Within transition-state theory on r2SCAN+rVV10, the reaction O-H* + Hf(NMe2)4 → O-Hf(NMe2)3* + HNMe2 (Hf(NMe2)4 = tetrakis(dimethylamido)hafnium) at a full inhibitor layer of (dimethylamino)dimethyl(octyl)silane (bound by SiMe2(nOct)(NMe2) + H* → SiC10H23* + C2H7N; 2.8 per nm²), less one molecule per cell, on OH-terminated amorphous SiO2 (4.1 OH nm⁻²) (1.45 nm² cell, gas at 10 Pa) (remark: not checked against measurements; one patch of a glass that a learned potential made; the reference layer relaxed to a lower form; the slab has a lower form; with estimated vibrations) is found to have a log10 of the net rate per site in s⁻¹ at 150 °C, ignoring competing reactions of -4.3, a log10 of the net rate per site in s⁻¹ at 250 °C, ignoring competing reactions of -4.7 and a log10 of the net rate per site in s⁻¹ at 350 °C, ignoring competing reactions of -4.9.

The reaction O-H* + Ru(tmm)(CO)3 → O-Ru(CO)3(tmm·H)* (Ru(tmm)(CO)3 = tricarbonyl(trimethylenemethane)ruthenium) at a full inhibitor layer of 3-hexyne (bound by hexyne + H* → C6H11*; 3.1 per nm²) on H/O/TiN(111) with a full O layer on the next-layer N sites and an H:O ratio of 1:3, H sitting on O (1.62 nm² cell) was studied in rev-vdW-DF2//r2SCAN+rVV10 (remark: not checked against measurements; a structure isn't fully relaxed; from a constrained structure, not a true saddle; other bonds change too), where its ΔETS (vs. separated reactants) equals 3.17 eV, its Ea from the adsorbed state equals 3.51 eV and its shift of the transition-state energy by the inhibitor, inhibited less uninhibited surface, each at its best site equals 2.24 eV.

Within transition-state theory on optB88-vdW//r2SCAN+rVV10, the reaction O-H* + Hf(NEtMe)4 → O-Hf(NEtMe)3* + HNEtMe (Hf(NEtMe)4 = tetrakis(ethylmethylamido)hafnium) on OH-terminated amorphous HfO2 (6.7 OH nm⁻²) (1.19 nm² cell, gas at 10 Pa) (remark: r2SCAN+rVV10 missed its lab check on sticking probabilities; an upper limit; crowded by its periodic images; includes a rearrangement of the surface; one patch of a glass that a learned potential made) is found to have a log10 of the net rate per site in s⁻¹ at 150 °C, ignoring competing reactions of 4.1, a log10 of the net rate per site in s⁻¹ at 250 °C, ignoring competing reactions of 4.1, a log10 of the net rate per site in s⁻¹ at 350 °C, ignoring competing reactions of 4.0 and a log10 of the net rate per site in s⁻¹ at 450 °C, ignoring competing reactions of 4.0.

Within r2SCAN+rVV10, the reaction TaCl5 → TaCl4* + Cl* at a full inhibitor layer of (dimethylamino)trimethylsilane (bound by SiMe3(NMe2) → SiC5H14N* + ½ H2; 1.9 per nm²) on clean Ru(0001) (1.57 nm² cell) (remark: may include the layer's own decomposition; the inhibitors move aside, over an unknown barrier) is found to have a net Bader charge of the reacting Ru atom at the TS of 0.10 e.